DFT results

Task: estimate the GGA-PBE result for hexagonal close-packed Ir (11-20) (slab thickness = 4.1 Å).
Answer: work function 5.04 eV
In experiments on Ir (Fm-3m), the work function is 5.27 eV (thermionic).

Task: estimate the r²SCAN result for SnSiO4 in Pc.
Answer: hole mass (harmonic mean over directions) 3.341 m_e

Task: estimate the GGA-PBEsol result for LaNi2B2C (100) in I4/mmm (slab thickness = 5.6 Å).
Answer: mean distance to the nearest neighbour 1.847 Å, distance between the film's outermost nuclei 3.955 Å and shortest distance between two atoms 1.462 Å

Task: estimate the GGA-PBE result for a neutral P vacancy (site 4 of 6) in Al12P9Sb2As in Cm (24-atom cell).
Answer: calculated gap between filled and empty levels 0.000 eV

Q: What does PET-OMat-S (machine-learned potential) give for the nickel aluminum antimonide Ni2AlSb in Pmm2?
A: The shear modulus (Hill average) is 30.50 GPa, the Young's modulus (Hill average) is 84.25 GPa, the Poisson's ratio (Hill average) is 0.381, the longitudinal speed of sound in a polycrystal is 4.625 km/s, the transverse speed of sound in a polycrystal is 2.026 km/s and the elastic Debye temperature is 277.0 K.

Q: What does r²SCAN give for Na3Cl2Br in I4/mmm?
A: The lattice constant a is 4.042 Å, the lattice constant c is 17.08 Å, the density is 2.615 g/cm³, the mean distance to the nearest neighbour is 2.790 Å and the shortest distance between two atoms is 2.756 Å.

Q: What does PBE+D3(BJ) give for a neutral Se vacancy (site 4 of 4) in Mo4S3Se4Te in Cm (24-atom cell, from the pure elements)?
A: The formation energy is 3.12 eV.

Task: estimate the GGA-PBE result for the (001) surface of CdAl5 in P2/m (7.2 Å film).
Answer: mean distance to the nearest neighbour 2.889 Å, distance between the film's outermost nuclei 4.987 Å and shortest distance between two atoms 2.887 Å

Task: estimate the GGA-PBEsol result for a neutral In vacancy in TlInS2-II in R-3m (28-atom cell).
Answer: mean outward shift of the defect site's first shell of neighbours 0.189 Å and largest shift of a host atom 0.195 Å

Task: estimate the PET-OMAD-S (machine-learned potential) result for Zn6Te2S3Se in Pmm2.
Answer: shear modulus (Hill average) 27.38 GPa, Young's modulus (Hill average) 71.72 GPa, highest zone-centre vibration of the computed cell 301.9 cm⁻¹ and energy of mixing from Zn6S5Se and Zn6Te5Se in the P-4m2 structure 38.28 meV/atom

Task: estimate the EAM (force field) result for intermetallic AlCu (001) in C2/m (slab thickness = 4.3 Å).
Answer: surface energy 1.44 J/m2

Task: estimate the GGA-PBE result for a neutral O interstitial in RuO2 in P42/mnm (24-atom cell, Ru-rich).
Answer: formation energy 4.59 eV

Task: estimate the GGA-PBE result for the (100) surface of La2SnS5 in Pbam (7.9 Å film).
Answer: surface energy 0.31 J/m2

Task: estimate the DFT-LDA result for GaAlAsBi (11-20) in R3m (slab thickness = 6.3 Å).
Answer: calculated band gap 0.00 eV

Task: estimate the DFT-LDA result for the (010) face of niobium oxide Nb2O5 in Pmmn (slab thickness = 6.4 Å).
Answer: electron affinity 4.40 eV
Experimentally, Nb2O5 (phase not stated) has an electron affinity of 4.25 eV.

Task: estimate the r²SCAN result for Se substituting for Cl in fluorite-type SrCl2 in Fm-3m (25% Se).
Answer: net spin moment of the cell 1 μB and largest spin moment on one atom 0.474 μB

Task: estimate the r²SCAN result for the thallium titanium fluoride Tl2TiF6 in P-3m1.
Answer: volume 16.1 Å³/atom

Q: What does GGA-PBEsol give for a neutral Mo vacancy in Cr3Si-type Mo3Os (32-atom simulation cell)?
A: The density of states within about 0.4 eV of the Fermi level is 0.924 states/eV per atom.

Task: estimate the PW91 result for the (111) face of diamond (C) (H-terminated 8.2 Å slab).
Answer: ionization potential 3.77 eV

Task: estimate the GGA-PBE result for a neutral Co vacancy in intermetallic Fe7Co in I4/mmm (biaxially strained by -2.4% in the (001) plane, supercell of 32 atoms, cobalt-rich) (remark: doubtful: it includes the strain energy of another functional's geometry).
Answer: formation energy 1.81 eV

Task: estimate the GGA-PBEsol result for the (11-20) surface of NaYS2 in R-3m (5.9 Å film).
Answer: ionization potential 4.53 eV

Task: estimate the GGA-PBE result for Hf3Zr in P-6m2.
Answer: lattice constant a 3.212 Å, lattice constant c 10.18 Å, density 11.44 g/cm³, mean distance to the nearest neighbour 3.141 Å and shortest distance between two atoms 3.132 Å

Task: estimate the SevenNet-l3i5 (machine-learned potential) result for intermetallic CoNi3 (0001) in P6_3/mmc (slab thickness = 4.0 Å).
Answer: surface energy 1.89 J/m2

Q: What does PBE+D3 give for the cadmium mercury telluride CdHg3Te4 in P-43m (remark: doubtful)?
A: The shear modulus (Hill average) is 9.20 GPa, the Young's modulus (Hill average) is 25.60 GPa, the Poisson's ratio (Hill average) is 0.391, the longitudinal speed of sound in a polycrystal is 2.684 km/s, the transverse speed of sound in a polycrystal is 1.135 km/s and the elastic Debye temperature is 116.2 K.

Q: What does r²SCAN give for a neutral Ti vacancy (site 3 of 3) in titanium niobium carbide Ti3NbC2 in Imm2 (24-site supercell, all Δμ = 0 relative to the elemental phases)?
A: The formation energy is 4.58 eV.

Task: estimate the r²SCAN result for tetragonal HfO2 (100) (slab thickness = 9.0 Å).
Answer: ionization potential 5.29 eV

Q: What does PBE+D3(BJ) give for WMo3Se2Te6 in Pm?
A: The density of states within about 0.4 eV of the Fermi level is 0.346 states/eV per atom.

Task: estimate the GGA-PBE result for Sb substituting for P in zinc-blende InP in F-43m (1 in 16).
Answer: lattice constant a 5.992 Å, mean distance from the doped site to its 4 nearest neighbours 2.783 Å and change in volume per atom 1.673 %

Q: What does r²SCAN give for a Sn-on-Si substitution (next to 4 Si and 4 Ti) in titanium tungsten silicide Ti3WSi8 in Pm (1/32 substitution)?
A: The density of states within about 0.4 eV of the Fermi level is 0.380 states/eV per atom.

Task: estimate the rev-vdW-DF2 result for a sheet of alpha-GeSe in Pnma (1 layer) (remark: doubtful).
Answer: cleavage energy 0.46 J/m2

Q: What does GGA-PBEsol give for the (100) face of hafnium zirconium oxide HfZrO4 in P2_1 (slab thickness = 15.1 Å)?
A: The surface energy is 1.71 J/m2.

Task: estimate the r²SCAN result for Zr substituting for Na in NaBi in P4/mmm (1 in 16) (remark: doubtful).
Answer: substitution energy 0.15 eV